Calculated properties

[hybrid DFT (HSE06)] SrMoO4 (P21/c), Cl on O's site, site 4e at 0.34 0.6 0.01: trap level Et − Ev (+1/0) = 3.88 eV, trap depth Ec − Et (+1/0) = 1.86 eV
[r²SCAN with HSE06 band edges] BaO₈P₂Zn₂ (P2₁/c, no. 14), Ba antisite on the Zn site, site 4e at 0.43 0.07 0.71: trap level Et − Ev (+1/0) = 1.25 eV, trap depth Ec − Et (+1/0) = 4.86 eV
[r²SCAN+rVV10 with HSE06 band edges] DyRbS₂ (R3̄m, no. 166), P dopant on a S site (remark: 4f levels left out): trap level Et − Ev (0/-1) = 1.30 eV, trap depth Ec − Et (0/-1) = 1.89 eV
[r²SCAN with HSE06 band edges] barium zincate (P3₁21, no. 152), Mn dopant on a Zn site: trap level Et − Ev (+3/+2) = 0.95 eV, trap depth Ec − Et (+3/+2) = 2.99 eV, trap level Et − Ev (+2/+1) = 1.34 eV, trap depth Ec − Et (+2/+1) = 2.60 eV, trap level Et − Ev (+1/0) = 2.18 eV, trap depth Ec − Et (+1/0) = 1.76 eV
[r²SCAN with HSE06 band edges] Mg₅SSe₄ (Immm, no. 71), N dopant on a S site (remark: further charges may be stable): trap level Et − Ev (0/-1) = 0.16 eV, trap depth Ec − Et (0/-1) = 2.53 eV
[r²SCAN with HSE06 band edges] K2NiF4-type calcium orthogermanate, O monovacancy, site 4e at 0 0 0.16 (remark: further charges may be stable): trap level Et − Ev (+2/0) = 3.06 eV, trap depth Ec − Et (+2/0) = 2.03 eV
[DD-RSH-CAM] S₃Sn₂Te (C2/m, no. 12), S antisite on the Te site (remark: further charges may be stable): trap level Et − Ev (+2/0) = 0.15 eV, trap depth Ec − Et (+2/0) = 1.08 eV
[hybrid DFT (HSE06)] MgCdSn2As4 (I-4), Li on Mg's site: trap level Et − Ev (0/-1) = 0.02 eV, trap depth Ec − Et (0/-1) = 0.82 eV
[r²SCAN+rVV10 with HSE06 band edges] AsCdInS (R3m, no. 160), As antisite on the S site: trap level Et − Ev (0/-1) = 0.04 eV, trap depth Ec − Et (0/-1) = 0.88 eV
[hybrid DFT (HSE06)] zinc-blende GeSi, Ge monovacancy paired with a P dopant on a Si site, an ordered alloy (remark: P_Si–v_Ge(+1) can rearrange into a lower defect; P_Si–v_Ge(0) can rearrange into a lower defect; at or just beyond a band edge in HSE06): trap level Et − Ev (+1/0) = 0.00 eV, trap depth Ec − Et (+1/0) = 1.10 eV
[r²SCAN with HSE06 band edges] Na₂O₂Pd (Immm, no. 71), interstitial O (remark: further charges may be stable): trap level Et − Ev (0/-1) = 1.68 eV, trap depth Ec − Et (0/-1) = 1.43 eV
[hybrid DFT (HSE06)] Lu2WO6 (P2/c), interstitial Lu (remark: further charges may be stable): trap level Et − Ev (+3/+2) = 3.34 eV, trap depth Ec − Et (+3/+2) = 1.38 eV, trap level Et − Ev (+2/+1) = 4.31 eV, trap depth Ec − Et (+2/+1) = 0.40 eV
[PBE0] cubic yttria, oxygen divacancy (remark: at or just beyond a band edge in HSE06): trap level Et − Ev (-1/-3) = 6.07 eV, trap depth Ec − Et (-1/-3) = 0.31 eV
[hybrid DFT (HSE06)] Ag₂MgS₄Sn (I4̄, no. 82), Sb dopant on a Sn site: trap level Et − Ev (+1/0) = 1.30 eV, trap depth Ec − Et (+1/0) = 0.62 eV, trap level Et − Ev (0/-1) = 1.77 eV, trap depth Ec − Et (0/-1) = 0.15 eV
[r²SCAN with HSE06 band edges] Mg6CdZnO8 (P4/mmm), Zn vacancy (remark: further charges may be stable): trap level Et − Ev (-1/-2) = 0.37 eV, trap depth Ec − Et (-1/-2) = 2.60 eV
[r²SCAN with HSE06 band edges] F₂O₃Sr₂Ti (P4/nmm, no. 129), O antisite on the F site, site 2c at 0.25 0.25 0.56 (remark: further charges may be stable): trap level Et − Ev (0/-1) = 0.93 eV, trap depth Ec − Et (0/-1) = 3.03 eV